When orthorhombic AcSBr (space group Pca2$_{1}$, #29) is calculated with r2SCAN+rVV10, the formation energy is -2.5 eV per atom. We ran DFT-r2SCAN on tetragonal TlLiO$_{2}$ (space group I4$_{1}$/amd, #141) and found that its magnetic moment is 0.0 μB per atom. When SrSm4S5F5 (space group I4/mmm) is calculated with DFT-r2SCAN (remark: 4f moments left out), the magnetic moment is 0.0 μB per atom. When orthorhombic GaRbH$_{2}$ (space group Cmcm, #63) is calculated with DFT-r2SCAN, the density is 3.26 g/cm³, the energy above competing phases is 8 meV/atom and the cohesive energy is 2.36 eV/atom.